Calculated properties

CsAg3Se2 in C2/m | r2SCAN+rVV10, averaged at 300 K | mean hole mass 0.68 mₑ
MgIn2Te4 (magnesium indium telluride) in I-42m, start: r²SCAN | derived from G₀W₀@r2SCAN | calculated mismatch between the G0W0 gap and 1.7 eV 0.01 eV
Tl2ICl in Fm-3m | r2SCAN+rVV10 | static dielectric constant 55.3
CsBi2ClF6 in Pnnm | DFT (r2SCAN) | electronic permittivity 3.07
MgB12C2 in Pm | DFT (r2SCAN) | magnetic moment 0.00 μB/atom
half-Heusler MgPtSb in F-43m | DFT (r2SCAN) | phonon-limited resistivity at 300 K along the best direction in r2SCAN 11.71 μΩ cm | ratio of the highest to the lowest resistivity by direction in r2SCAN 1 | phonon-limited resistivity at 77 K by Ziman's formula in r2SCAN 2.15 μΩ cm | rise of the phonon-limited resistivity with temperature at 300 K in r2SCAN 0.353 % per K | Drude lifetime of the electrons at 300 K in r2SCAN 10.6 fs | plasma energy in r2SCAN 6.28 eV
PbF4 (lead(IV) fluoride) in I4/mmm | DFT (r2SCAN) | electronic permittivity 2.77 | lowest optical vibration at Γ 114 cm⁻¹ | highest vibration at Γ, with the longitudinal shift 633 cm⁻¹
HfTiN in Cmmm | DFT (PBEsol) | phonon-limited resistivity at 300 K along the best direction 14.95 μΩ cm | ratio of the highest to the lowest resistivity by direction 3.01 | resistivity at 300 K of a square wire 8 nm wide 20.7 μΩ cm
Sm3WO6(BO3) in P6_3 | DFT (r2SCAN) | density 7.48 g/cm³ | energy above competing phases -18 meV/atom
ordered W0.4Mo0.6Se0.4S1.6 in P3m1 | r2SCAN+D4 | volume 18.7 Å³/atom
TiNbRhH2 in P4/nmm | a learned potential, which relaxed it where DFT didn't | volume, as a learned potential alone relaxes it 10.41 Å³ per atom | formation energy, as a learned potential alone relaxes it -0.445 eV per atom | energy above rivals, as a learned potential alone relaxes it 35 meV per atom
Nb4CoGe in P4/mcc | linear response in r2SCAN | electron-phonon coupling λ 0.64
Na2AuSb in Cmcm, element: Na | PET-OMAD, harmonic (on a structure that the potential relaxed and DFT didn't) | lowest optical phonon at Γ (negative if imaginary) by a learned potential 44 cm⁻¹ | highest phonon at Γ without the LO shift by a learned potential 198 cm⁻¹ | lowest phonon among the waves that double the cell (negative if imaginary) by a learned potential 29 cm⁻¹ | most imaginary phonon (negative, or 0 if there is none) by a learned potential 0 cm⁻¹ | top of the phonon spectrum by a learned potential 201 cm⁻¹ | mean phonon frequency by a learned potential 110 cm⁻¹
Li2MgH4 in Cmmm | DFT (r2SCAN) | magnetic moment 0.00 μB/atom
BiCd2VO6 in Cmc2_1 | DFT (r2SCAN) (remark: without LO-TO splitting) | highest zone-center phonon 870 cm-1
RhAs2 (rhodium diarsenide) in P2_1/c | r2SCAN+rVV10 | field gradient Vzz at As -15.04 10²¹ V/m² | asymmetry η of the gradient at As 0.61 | quadrupole resonance frequency of ⁷⁵As 59.92 MHz | quadrupole coupling of ⁷⁵As 113.1 MHz